DFT results

- pristine β-Si3N4(0001), surface Si atom (bonded to 3 N, and to N of the adsorbate; 0.2 Å below the adsorbate-free surface's top heavy atom; Si-N 1.63 to 1.79 Å, Si-adsorbate N 1.85 Å) beside intact adsorbed Sn(NMe2)4, adsorbed at an areal density of 0.67/nm²: PBEsol ΔSCF on r²SCAN+rVV10 geometries (remark: its lab check passed, but had no case like this; the surface is metastable, as it has a lower form) Si 2p3/2 core-level binding energy (CLBE, from the surface's pre-adsorption vacuum level, aligned to one measured peak) 106.80 eV, Si 2p3/2 BE shift from the substrate signal 0.07 eV
- Si(110), with one H on each top Si atom, then modified (added HCl: 3.2 per nm²), recoil ejection of SiHCl2 from the surface, kick along the outward normal to the group SiHCl2 as a whole, which has 1 Si-Si bond to the surface and whose Si lies 1.43 Å below the highest atom, 1.25 nm² cell at 0 K: r²SCAN molecular dynamics (remark: this method missed its lab check on differences between elements' cohesive energies; the threshold for a recoil of one of its atoms alone could be quite different) recoil energy threshold 4.95 eV, ratio of the recoil energy threshold to the removal energy with atoms held fixed 1.72
- NiSi2 (Fm-3m, #225), vacancy-mediated Ir diffusion, substitutional on the Ni site, paired with a Ni vacancy, chemical potentials limited by the elemental phases or spontaneous vacancy formation, competing compounds neglected: optB86b-vdW on r²SCAN geometries (remark: the same calculation in r2SCAN missed its lab check; an upper bound; diffusion in real samples may be far faster) activation energy for diffusion including vacancy formation in the nickel-rich limit 6.22 eV, activation energy for diffusion including vacancy formation in the silicon-rich limit 5.24 eV
- gas-phase reaction SiH2I2 + HBr → SiH2BrI + HI: transition-state theory with Eckart tunneling on ωB97M-V//ωB97X-D3(BJ) (remark: this method missed its lab check on rates) log10 of the bimolecular rate constant in cm³/(molecule·s) at 100 °C (high-pressure limit) -33.8, log10 of the bimolecular rate constant in cm³/(molecule·s) at 200 °C (high-pressure limit) -29.3, log10 of the bimolecular rate constant in cm³/(molecule·s) at 300 °C (high-pressure limit) -26.4, log10 of the bimolecular rate constant in cm³/(molecule·s) at 400 °C (high-pressure limit) -24.4
- zinc-blende BN, Cr-for-B substitution, charge +1, spin 1, about Td symmetry, nucleus: B with 4 N at 1.56 to 1.57 Å, 4.43 Å from the atom with the most spin, mean of 12 alike: HSE06 (remark: in a test radical the isotropic part was over 25% off the all-electron value) isotropic ¹¹B hyperfine coupling constant -0.01 MHz, ¹¹B anisotropic hyperfine constant b (A∥ = a + 2b) 0.28 MHz
- Si2H6* dissociation to 2 SiH3* on Rh(211) pre-covered with 5.6 Cl atoms/nm², supercell area of 1.07 nm²: rev-vdW-DF2 (remark: not checked against measurements; an adsorbed state may be short-lived; only a state on top of the layer, and a chemisorbed one may have been missed; it may split as it lands) reaction energy for separately adsorbed reactants and products -3.98 eV
- V_O near the interface of HfO2/SiO2 on Si0.75Ge0.25(001) pseudomorphically strained to Si, 0.3 Å into the Si0.75Ge0.25 from interface 1, the upper (001) face of Si0.75Ge0.25 against SiO2, total charge 0, reaction: Si-Si + H2S → Si-SH + H-Si: r²SCAN+rVV10 (remark: one path at one site in one model; an end point may not be fully relaxed; more than one step, with one saddle converged; the path dips below its end; not checked against measurements) activation energy of the reverse reaction 0.20 eV
- reaction SiH3CH3* → CH3* + SiH3* on Si-terminated tetragonal MoSi2(112) precovered with 3.6 (Cp) per nm², supercell area of 1.65 nm²: harmonic transition-state theory on rev-vdW-DF2 (remark: this method missed its lab check on clean surfaces' barriers; the layer rearranges into a higher form than its reference, and a lower one may exist; the barrier may be too high, as the path starts above the reactants' lowest state; the search may have missed a lower arrangement of the layer) 300 °C reverse rate constant per site at unit coverages, log10(k/s⁻¹) -8.4
- alpha-Al2O3, Li-for-Al substitution, μ_tot(q = +2) = 2 μB, μ_tot(q = +1) = 1 μB: DD-r²SCAN + one-dimensional multiphonon theory with HSE06 coupling (remark: such values missed their lab check badly, and real capture can be far faster) σ_p (direct multiphonon, 300 K, q = +1) 5.1e-18 cm²
- Al3Ru2 (I4/mmm, #139), Pt-for-Ru substitution, element-rich limits at μ_i = μ_i(pure element) or where a vacancy formation energy reaches zero, other compounds neglected: r2SCAN (remark: not checked against measurements) solution energy of Pt under Ru-rich conditions, relative to bulk Pt -0.92 eV, solution energy of Pt under Al-rich conditions, relative to bulk Pt -2.83 eV
- interstitial In near the a-HfO2/a-In3GaZn2O8 interface, 0.5 Å from interface 1 on the a-HfO2 side, q = +3: 5 O neighbours, q = +1: 5 O + 1 Zn neighbours: HSE06 (remark: one site in one model; a metastable level; includes a wider rearrangement of the stack; the defect moves or rebonds away from this site; not converged with the cell's size; this method missed its lab check) defect level (+2/+1) above E_V of a-In3GaZn2O8 1.45 eV, separation between the amorphous In3GaZn2O8 conduction-band edge and the +2/+1 trap level, E_C − E_t 0.82 eV, defect level (+2/+1) above E_V of a-HfO2 1.87 eV, separation between the amorphous HfO2 conduction-band edge and the +2/+1 trap level, E_C − E_t 3.69 eV
- AlCl3 on the Al-terminated (110) surface of Al3Ti precovered with 17.9 Ti/nm², supercell area of 1.4 nm²: optB88-vdW//rev-vdW-DF2 (remark: the same calculation in rev-vdW-DF2 missed its lab check on clean surfaces; the surface itself rearranges; the program warned about an electronic state; an adsorbed state may be short-lived; it may split as it lands) energy of adsorption (negative = exothermic) -3.44 eV, change in adsorption energy relative to the clean surface (positive = weaker binding) -1.39 eV
- Ge, Sr substitutional, q = -2, Sr relaxed into a vacancy–Sr_i-like complex, phonon–electron scattering omitted, n_def = 1 × 10^20 cm^-3: r²SCAN + T-matrix and Boltzmann transport (remark: this method missed its lab check on dopants that give free carriers; rough, as an atom is too loosely held to be harmonic) average phonon-defect scattering rate at 0.5 THz due to force-constant changes only 0.39 ns⁻¹, average phonon-defect scattering rate at 1 THz due to force-constant changes only 110 ns⁻¹, average phonon-defect scattering rate at 1.5 THz due to force-constant changes only 64 ns⁻¹, average phonon-defect scattering rate at 2 THz due to force-constant changes only 140 ns⁻¹, average phonon-defect scattering rate at 3 THz due to force-constant changes only 110 ns⁻¹, average phonon-defect scattering rate at 4 THz due to force-constant changes only 59 ns⁻¹
- α-quartz SiO2 (P3221), N on O's site next to interstitial F, net spin 0 μB at charge 0 and 1 μB at charge -1: r2SCAN (remark: a lower electronic state was found; such energies were too low in their lab check) optical ionization energy (vertical) for electron detrapping from charge -1 6.22 eV, vertical emission energy for recombination of a valence band hole with the defect in charge state -1 0.39 eV
- a single Ag adatom on Ru(0001) under 1.5% of biaxial compression: transition-state theory on r²SCAN+rVV10 (remark: not checked against measurements; the program warned about an electronic state; only a scale, as the barrier is under 3 kT) hopping rate per path in the easiest direction at 25 °C 8.8e+10 s⁻¹, hopping rate per path in the easiest direction at 100 °C 1.5e+11 s⁻¹, hopping rate per path in the easiest direction at 250 °C 2.6e+11 s⁻¹, hopping rate per path in the easiest direction at 400 °C 3.6e+11 s⁻¹
- anatase TiO2 supercell of 16 formula units with 1 Ga and 1 Sb substituting for Ti, stress-free Pm cell, most stable ordering found, in the frame of the ideal anatase cell with a ≤ b: PBEsol (remark: the same calculation in r2SCAN+rVV10 missed its lab check) soft-mode frequency (E ∥ a) 241 cm^-1, soft-mode wavenumber along b 237 cm^-1, frequency of the c-polarised soft phonon 304 cm^-1, a-axis soft-mode contribution normalized to the a-axis ionic dielectric constant 0.52, soft-mode dielectric strength normalised to the sum over all polar phonons (E ∥ b) 0.15, ratio of the soft-mode dielectric strength to the ionic permittivity along c 0.11